TaMo3 in Fm-3m, (110) surface, 8.9 Å film; HSE (remark: doubtful); electronic density of states near the Fermi level (within about 0.2 eV): 0.574 states/eV per atom
IrZn2Ge in P63/mmc, (0001) surface, 4.1 Å film; GGA-PBEsol; electronic density of states near the Fermi level (within about 0.2 eV): 0.222 states/eV per atom
hexagonal HfZrB4 in P6/mmm, Ti at the Zr position (TiZr), 1 out of 4; LDA; substitution energy: 0.21 eV
monoclinic Ga6PSb4As in C2; HSE; theoretical energy band gap: 0.76 eV
PbB2ZrO6 in R-3, Bi substituting for Pb, 1 in 7; GGA-PBEsol; theoretical largest energy gap near the Fermi level: 3.285 eV; theoretical energy gap between occupied and unoccupied states: 0.000 eV
hexagonal Ti4AuZnC2 in P-6m2, B at the C position (BC), 1 out of 8; BEEF-vdW; electronic density of states near the Fermi level (within about 0.4 eV): 0.765 states/eV per atom
tetragonal Na3SbS4 in P-421c, neutral H interstitial defect (H_i), 32-atom supercell, referenced to the pure elements; LDA (remark: doubtful: it includes the strain energy of another functional's geometry); formation enthalpy: 0.45 eV
orthorhombic TaWMo2Se8 in Imm2, Nb at the Mo position (NbMo), 1 out of 4; GFN1-xTB (tight binding); electronic density of states near the Fermi level (within about 0.4 eV): 0.530 states/eV per atom
triclinic Fe3AlInSi3 in P-1; HSE; theoretical energy band gap: 0.87 eV
tetragonal CaCoNiSi2 in I-4m2; GGA-PBEsol; electronic density of states near the Fermi level (within about 0.2 eV): 0.728 states/eV per atom; Hill shear modulus: 64.22 GPa; Young's modulus (Voigt–Reuss–Hill average): 163.2 GPa; single-crystal elastic constant C11: 197.1 GPa; single-crystal elastic constant C12: 58.85 GPa; single-crystal elastic constant C13: 91.72 GPa
tetragonal BaPdRhGe2 in I-4m2; SG4; electronic density of states near the Fermi level (within about 0.4 eV): 0.630 states/eV per atom
monoclinic Ba4SrAu in P21/m, Pd at the Au position (PdAu), 1 out of 4; r²SCAN; substitution energy: 0.40 eV
orthorhombic In2AlAs3 in Cmc21, (110) face, film thickness 4.1 Å; r²SCAN+rVV10+SOC (remark: doubtful: it includes the strain energy of another functional's geometry); surface energy: 0.61 J/m^2
monoclinic Pb8Sn2Se6TeS3 in Pm; MN15 (remark: doubtful: it includes the strain energy of another functional's geometry); mixing enthalpy with respect to R3m Pb4SnSe3Te2 and R3m Pb4SnSe3S2: 8.230 meV per atom
Cd4ZnS5 in R3m, (11-20) surface, 8.1 Å film; LDA; theoretical minimum direct band gap: 1.846 eV
monoclinic Sc3As2S in C2/c; GGA-PBEsol; formation enthalpy: -1.63 eV per atom
cubic NaO3Cl in P213, Li at the Na position (LiNa), 1 out of 8; r²SCAN; theoretical largest energy gap near the Fermi level: 6.184 eV; theoretical energy gap between occupied and unoccupied states: 6.184 eV
tetragonal Pt3Au in P4/mmm, (110) face, film thickness 5.9 Å; HSE; theoretical energy band gap: 0.00 eV
trigonal Ni2InGa2 in P-3m1, (10-10) face, film thickness 11.0 Å; mBEEF; WF: 4.80 eV
Ga2AlSb3 in Cm, neutral Sb vacancy (next to 1 Al and 3 Ga), 36-atom cell, from the pure elements; r²SCAN (remark: doubtful); formation enthalpy: 3.23 eV
hexagonal Ta4NbVN6 in P-6, neutral antisite vanadium on the Ta sublattice (site 3 of 3), 36-atom supercell, referenced to the pure elements; PET-MAD-S 1.6 (machine-learned potential); formation enthalpy: 0.70 eV
monoclinic Ca2SnSiO6 in C2/m; HSE; formation enthalpy: -2.49 eV per atom
tetragonal Fe5GaGe2 in I4/mmm, neutral Fe vacancy defect (VFe) (next to 8 Fe), 32-atom supercell; GGA-PBEsol (remark: doubtful); mean outward displacement of first-shell atoms from the defect site: 0.029 angstrom; maximum host-atom displacement: 0.054 angstrom
monoclinic SnGeSSe3 in Cm, free-standing 2D crystal, 2 monolayers; PBEsol+D3(BJ) (remark: doubtful); E_vac − E_VBM: 5.68 eV
PbFAt in P4/nmm, sheet, 2 layers; HSE; E_vac − E_VBM: 6.50 eV
orthorhombic Cs2Pt2NiSe4 in Fmmm, (110) face, film thickness 5.7 Å; r²SCAN; surface energy: 0.73 J/m^2
tetragonal CaAl2Se4 in I422; HSE; theoretical energy band gap: 3.72 eV
monoclinic RuPtO4 in P21/c; GGA-PBEsol; bulk modulus B_0: 267 GPa
IrCo2Al, thin film exposing the (110) face, ~7 Å thick, outermost Al replaced by Cu; GGA-PBEsol; mean nearest-neighbor separation: 2.477 angstrom; geometric thickness (center to center of the outermost atoms): 5.496 angstrom; distance from a substituted site to the nearest host atom in the film: 2.503 angstrom
trigonal HfZr3N2 in P-3m1, neutral N vacancy defect (VN) (next to 2 Hf and 4 Zr), 36-atom supercell, referenced to the pure elements; GGA-PBEsol; formation enthalpy: 4.05 eV
hexagonal Zr3Nb2Sn3 in P63/mcm, In at the Sn position (InSn), 1 out of 12; r²SCAN; electronic density of states near the Fermi level (within about 0.4 eV): 0.627 states/eV per atom
monoclinic Ca3PdNi in P21/m, (010) face, film thickness 6.2 Å; r²SCAN; electronic density of states near the Fermi level (within about 0.2 eV): 0.407 states/eV per atom